According to r2SCAN with spin-orbit coupling in second variation, FeZn (P4/mmm, tetragonal) has an orbital contribution μ$_L$ to the moment of the most magnetic atom in r²SCAN of 0.053 μB. At the r2SCAN with spin-orbit coupling in second variation level, TiFeNi$_6$ (P4/mmm, tetragonal) shows an orbital contribution μ$_L$ to the moment of the most magnetic atom in r²SCAN of 0.043 μB. According to r2SCAN with spin-orbit coupling in second variation, LaFe$_9$Si$_4$ (I4/mcm, tetragonal) has an orbital contribution μ$_L$ to the moment of the most magnetic atom in r²SCAN of 0.053 μB. At the r2SCAN with spin-orbit coupling in second variation level, Fe$_2$CoB$_2$ (P4/mbm, tetragonal) shows an orbital contribution μ$_L$ to the moment of the most magnetic atom in r²SCAN of 0.036 μB. According to r2SCAN with spin-orbit coupling in second variation, Zr3Fe8Cu (R3m) has an orbital contribution μ$_L$ to the moment of the most magnetic atom in r²SCAN of 0.043 μB. At the r2SCAN with spin-orbit coupling in second variation level, Tc$_3$Co (P6$_3$/mmc, hexagonal) shows an orbital contribution μ$_L$ to the moment of the most magnetic atom in r²SCAN of 0.062 μB. At the r2SCAN with spin-orbit coupling in second variation level, FeCo$_3$Ni$_3$ (I4mm, tetragonal) shows an orbital contribution μ$_L$ to the moment of the most magnetic atom in r²SCAN of 0.040 μB. At the r2SCAN with spin-orbit coupling in second variation level, CdMn2I6 (P-31m) shows an orbital contribution μ$_L$ to the moment of the most magnetic atom in r²SCAN of 0.017 μB. At the r2SCAN with spin-orbit coupling in second variation level, Fe$_2$Ni$_5$Al (P4/mmm, tetragonal) shows an orbital contribution μ$_L$ to the moment of the most magnetic atom in r²SCAN of 0.038 μB. At the r2SCAN with spin-orbit coupling in second variation level, CaMnC (P4/nmm, tetragonal) shows an orbital contribution μ$_L$ to the moment of the most magnetic atom in r²SCAN of 0.019 μB. According to r2SCAN with spin-orbit coupling in second variation, YMn2Ge2 (I4/mmm) has an orbital contribution μ$_L$ to the moment of the most magnetic atom in r²SCAN of 0.006 μB. According to r2SCAN with spin-orbit coupling in second variation, Mn$_2$Pd$_3$ (Cmmm, orthorhombic) has an orbital contribution μ$_L$ to the moment of the most magnetic atom in r²SCAN of 0.005 μB. At the r2SCAN with spin-orbit coupling in second variation level, Fe3Ni4Al (I4/mmm) shows an orbital contribution μ$_L$ to the moment of the most magnetic atom in r²SCAN of 0.041 μB. At the r2SCAN with spin-orbit coupling in second variation level, ordered CoGa$_{0.5}$Al$_{0.5}$ (P4/mmm, tetragonal) shows an orbital contribution μ$_L$ to the moment of the most magnetic atom in r²SCAN of 0.022 μB. At the r2SCAN with spin-orbit coupling in second variation level, FeCo5Ga2 (P4/mmm) shows an orbital contribution μ$_L$ to the moment of the most magnetic atom in r²SCAN of 0.040 μB. According to r2SCAN with spin-orbit coupling in second variation, Zr2Fe3Al (P63/mmc) has an orbital contribution μ$_L$ to the moment of the most magnetic atom in r²SCAN of 0.043 μB. According to r2SCAN with spin-orbit coupling in second variation, TcNi (P4/mmm, tetragonal) has an orbital contribution μ$_L$ to the moment of the most magnetic atom in r²SCAN of 0.029 μB. At the r2SCAN with spin-orbit coupling in second variation level, Fe6Ge2Si (P-62m) shows an orbital contribution μ$_L$ to the moment of the most magnetic atom in r²SCAN of 0.053 μB. According to r2SCAN with spin-orbit coupling in second variation, W2Mn3Si (P63/mmc) has an orbital contribution μ$_L$ to the moment of the most magnetic atom in r²SCAN of 0.024 μB. At the r2SCAN with spin-orbit coupling in second variation level, MnAl$_5$ (R$\bar{3}$c, rhombohedral) shows an orbital contribution μ$_L$ to the moment of the most magnetic atom in r²SCAN of 0.010 μB. At the r2SCAN with spin-orbit coupling in second variation level, Fe$_5$B$_3$ (I4/mcm, tetragonal) shows an orbital contribution μ$_L$ to the moment of the most magnetic atom in r²SCAN of 0.039 μB. According to r2SCAN with spin-orbit coupling in second variation, Ni$_4$Pd (I4/mmm, tetragonal) has an orbital contribution μ$_L$ to the moment of the most magnetic atom in r²SCAN of 0.058 μB.